Calculated properties

We ran HSE06 on r2SCAN geometries on substitutional Cu on the Zn site at a pure-screw threading dislocation (b = c) in zinc oxide ZnO (P63mc, #186) ([0001] Burgers vector, [0001] line, energetically preferred core among those found, defect–defect distance along the line 10.4 Å) (remark: not checked against measurements) and found that its most stable charge state (at the core, Fermi level at mid-gap) is 0.00 e, its most stable charge state (in the bulk, Fermi level at mid-gap) is 0.00 e, its transition level above the bulk valence band (+1/0, at the core) is 0.95 eV and its transition level above the bulk valence band (+1/0, in the bulk) is 0.07 eV.
When interstitial As at the 90° Shockley partial in Si (Fd-3m) (Burgers vector 1/6⟨112⟩, line along ⟨110⟩, glide plane (111), core structure: glide set, with the single-period reconstruction, one defect per 15.4 Å of line) is calculated with HSE06 on r2SCAN geometries (remark: not checked against measurements), the most stable charge state (at the core, Fermi level at mid-gap) is 0.00 e, the most stable charge state (in the bulk, Fermi level at mid-gap) is 0.00 e, the transition level above the bulk valence band (+1/0, at the core) is 0.27 eV, the transition level above the bulk valence band (0/-1, at the core) is 0.68 eV, the transition level above the bulk valence band (+3/0, in the bulk) is 0.36 eV and the transition level above the bulk valence band (0/-1, in the bulk) is 0.81 eV.
We ran r²SCAN on Ti dissolved interstitially in a-SiCN:H with 21% H (EF at midgap) (remark: not checked against measurements; the glass is a bond-switching model; no lower charge was tried; the guest binds to a flaw of the glass in some cells) and found that its most stable charge state is 0.00 e.
When interstitially incorporated Li in amorphous GeS2 (EF at midgap) is calculated with HSE06 on r2SCAN geometries (remark: not checked against measurements; a learned potential made the glass; the cell was lower at charge 0, which isn't counted; the guest binds to a flaw of the glass in some cells), the most stable charge state is 1 e.
When Si-rich a-SiN:H (13% H) containing one added Ge atom (EF at midgap) is calculated with r2SCAN+rVV10 on r2SCAN geometries (remark: not checked against measurements; the glass is a bond-switching model; no lower charge was tried), the most stable charge state is 0.00 e.
When interstitially incorporated La in amorphous CaMgSi2O6 (EF at midgap) is calculated with HSE06 on r2SCAN geometries (remark: not checked against measurements; a learned potential made the glass), the most stable charge state is 3 e.
We ran r2SCAN+rVV10 on r2SCAN geometries on an extra Cs atom in amorphous Si2N2O (Fermi level at mid-gap) (remark: not checked against measurements; a learned potential made the glass; the guest binds to a flaw of the glass in some cells) and found that its most stable charge state is 1 e.
We ran HSE06 on r2SCAN geometries on Ga on P's site at the P core of the 30° Shockley partial in InP (F-43m) (Burgers vector 1/6⟨112⟩, line along ⟨110⟩, glide plane (111), core structure: glide set, with its core atoms paired along the line, one defect per 16.7 Å of line) (remark: not checked against measurements) and found that its most stable charge state (at the core, Fermi level at mid-gap) is 0.00 e, its most stable charge state (in the bulk, Fermi level at mid-gap) is 0.00 e, its transition level above the bulk valence band (0/-1, at the core) is 0.87 eV, its transition level above the bulk valence band (-1/-2, at the core) is 1.15 eV, its transition level above the bulk valence band (+1/0, in the bulk) is 0.52 eV and its transition level above the bulk valence band (0/-1, in the bulk) is 0.77 eV.
When an extra Ge atom in amorphous SiOₓ with x = 1.5 (EF at midgap) is calculated with HSE06 on r2SCAN geometries (remark: not checked against measurements; the glass is a bond-switching model; no lower charge was tried), the most stable charge state is 0.00 e.
When P_As substitutional defect at a 30° Shockley partial with Ga core in gallium arsenide GaAs (F-43m, #216) (Burgers vector 1/6⟨112⟩, line along ⟨110⟩, glide plane (111), core structure: glide set, with its core atoms paired along the line, one defect per 16.0 Å of line) is calculated with HSE06 on r2SCAN geometries (remark: not checked against measurements), the most stable charge state (at the core, Fermi level at mid-gap) is 0.00 e and the most stable charge state (in the bulk, Fermi level at mid-gap) is 0.00 e.
We ran r²SCAN on interstitially incorporated Cr in amorphous InGaZnO4 (EF at midgap) (remark: not checked against measurements; a learned potential made the glass) and found that its most stable charge state is 3 e.
We ran HSE06 on r2SCAN geometries on an extra Mg atom in amorphous SnO2 (Fermi level at mid-gap) (remark: not checked against measurements; a learned potential made the glass) and found that its most stable charge state is 2 e.